DFT results

Crystal  Symmetry  System  Method  Remark  Result
Zr₄NiCu  I422  -  GGA-PBEsol  without LO-TO splitting  ω_max(Γ) 238 cm-1
CsNaLi2Se2  P4mm  -  r²SCAN  -  directionally averaged hole effective mass (harmonic mean) 0.968 m_e
GaAl₄P₅  I4̄m2  -  SCAN0  -  calculated band gap 3.09 eV
Sr6Al4AsP7  P1  -  GGA-PBEsol  doubtful  low-frequency dielectric constant 16.6
TiCuAl3  P3m1  -  r2SCAN-L  -  atomic volume 16.4 Å³/atom
MnZn3Te4  P-42m  -0.8% biaxial strain in the (110) plane  r²SCAN  -  net magnetic moment μ 0.00 μB/atom
Ba₃Ca  Fm3̄m  -  GGA-PBEsol  -  atomic volume 53.0 Å³/atom
KPbSb  P4/nmm  -  r²SCAN  -  average DOS within approximately ±0.2 eV of the Fermi level 0.342 states/eV per atom
MnRh₂Al₃  P4/mmm  +0.75% biaxial strain in the (001) plane  LDA (VWN)  -  average DOS within approximately ±0.2 eV of the Fermi level 0.413 states/eV per atom; DOS spin polarization near EF -10.52 %; maximum site-projected spin moment 2.139 μ_B
α′-Ag3In  Pm-3m  +1% uniaxial strain along [111]  BEEF-vdW  doubtful: the k-mesh, or the interpolation on it, may be too coarse  E(ε) − E(0) 0.006 meV per atom; uniaxial stress (tension positive) 0.249 GPa
Ba₂PdCu  R3m  -  HISS  -  average DOS within approximately ±0.2 eV of the Fermi level 0.701 states/eV per atom
B₄N₂PAs  P3m1  +2.25% shear strain between [11-20] and [0001]  r²SCAN  -  average DOS within approximately ±0.2 eV of the Fermi level 0.041 states/eV per atom; E(ε) − E(0) 2.211 meV per atom; shearing stress 3.406 GPa
Zr₂CS MAX phase  P6₃/mmc  +1.5% biaxial strain in the (10-10) plane  HSE  -  average DOS within approximately ±0.2 eV of the Fermi level 0.185 states/eV per atom
K₂HfNbO₆  Fm3̄m  -  MVS  -  calculated band gap 0.00 eV
Li2AgBiS4  I-42m  -  optPBE-vdW  -  formation enthalpy -0.64 eV/atom
MoCuAl2  P4/mmm  -  r2SCAN+SOC  -  net magnetic moment μ 0.16 μB/atom
FeSi₂  P4/mmm  -2.4% biaxial strain in the (001) plane, other dimensions held  LDA  -  average DOS within approximately ±0.2 eV of the Fermi level 0.355 states/eV per atom; average Fermi velocity 2.803 10⁵ m/s; E(ε) − E(0) 21.77 meV per atom; average of the two in-plane principal stresses (tension taken as positive) -12.65 GPa
In₆P₅As  P4̄m2  -  GGA-PBEsol  -  electron effective mass m* 0.03 m_e
HfTaNbC₃  P3̄m1  -  HSE  -  formation enthalpy -0.86 eV/atom
BaCaZnCd  F4̄3m  -  optB88-vdW  -  atomic volume 31.4 Å³/atom
InGaAl2P2Sb2  P2  -1.2% biaxial strain in the (001) plane  r²SCAN  -  lowest Γ-point phonon frequency excluding acoustic modes (imaginary reported as negative) 60.06 cm-1
PdNi₂InSb  P3m1  at 10 GPa  r2SCAN+rVV10  -  average DOS within approximately ±0.2 eV of the Fermi level 0.463 states/eV per atom
Pb₂Sn₂Se₂TeS  Cm  -  LDA  doubtful: it includes the strain energy of another functional's geometry  ΔH_mix relative to PbSnSeTe (C2/m) and PbSnSeS (C2/m) 11.64 meV per atom
MoV₂S₆  R3̄  -  vdW-DF  -  atomic volume 19.4 Å³/atom